{"formula": "HfZrN2", "sg": "P-6m2", "case": "(11-20) surface, 9.5 Å film", "xc": "DFT-LDA", "density of states within about 0.2 eV of the Fermi level [states/eV per atom]": 0.500}
{"formula": "Ti₃In", "case": "(0001)-cut slab, about 7 Å thick", "xc": "GGA-PBEsol", "density of states within about 0.2 eV of the Fermi level [states/eV per atom]": 2.212}
{"formula": "AgAl (112̄0) surface", "sg": "R3̄m, #166", "case": "8.8 Å film", "xc": "GGA-PBE", "density of states within about 0.2 eV of the Fermi level [states/eV per atom]": 0.408}
{"formula": "Hf2Te3S3", "sg": "Pm", "case": "sheet, 2 layers", "xc": "PBE+D3(BJ)", "remark": "doubtful", "density of states within about 0.2 eV of the Fermi level [states/eV per atom]": 0.162}
{"formula": "Hf₄NbC₃N₂ (010) surface", "sg": "Imm2, #44", "case": "9.0 Å film", "xc": "GGA-PBEsol", "density of states within about 0.2 eV of the Fermi level [states/eV per atom]": 0.235}
{"formula": "Ca2Cu", "sg": "Pnma", "case": "(010) surface, 4.1 Å film", "xc": "GGA-PBEsol", "density of states within about 0.2 eV of the Fermi level [states/eV per atom]": 0.777}
{"formula": "SrSi2", "sg": "R-3m", "case": "(11-20) surface, 3.9 Å film", "xc": "GGA-PBE", "remark": "doubtful", "density of states within about 0.2 eV of the Fermi level [states/eV per atom]": 0.288}
{"formula": "ScTe₂Sb₃Se (112̄0) surface", "sg": "R3m, #160", "case": "10.4 Å film", "xc": "GGA-PBEsol", "density of states within about 0.2 eV of the Fermi level [states/eV per atom]": 0.306}
{"formula": "ordered Zr₀.₅Ti₀.₅Si (010) surface", "sg": "Pmn2₁, #31", "case": "13.5 Å film", "xc": "GGA-PBEsol", "density of states within about 0.2 eV of the Fermi level [states/eV per atom]": 0.573}
{"formula": "ordered W₀.₅Mo₀.₅ (010) surface", "sg": "Imma, #74", "case": "8.9 Å film", "xc": "GGA-PBEsol", "remark": "doubtful", "density of states within about 0.2 eV of the Fermi level [states/eV per atom]": 0.922}
{"formula": "CrB-type ScSi", "xc": "optB88-vdW", "density of states within about 0.2 eV of the Fermi level [states/eV per atom]": 0.529, "mean Fermi velocity [10⁵ m/s]": 4.169}
{"formula": "FeOCl", "sg": "Pmmn, #59", "xc": "DFT-LDA", "remark": "not the ground state", "density of states within about 0.2 eV of the Fermi level [states/eV per atom]": 1.234, "spin polarisation near the Fermi level [%]": -45.70, "largest spin moment on one atom [μB]": 3.073}